First-principles data

[a learned potential, which relaxed it where DFT didn't] RbFeIO6 (P312, No. 149): volume, as a learned potential alone relaxes it = 15.10 Å³ per atom, formation energy, as a learned potential alone relaxes it = -1.008 eV per atom, energy above rivals, as a learned potential alone relaxes it = 80 meV per atom